Compound  Space group  Method  Unscreened free-carrier plasma energy ħω_p [eV]  Lowest plasmon frequency [eV]  Plasmonic FOM (−Re ε/Im ε) at 633 nm  αs (opaque sample) [%]  VLT (10 nm film) [%]  ⟨ε2^inter⟩ (800–2500 nm)
WCr4Ga  F-43m  r2SCAN meta-GGA  4.65  18.47  0.08  38  12  34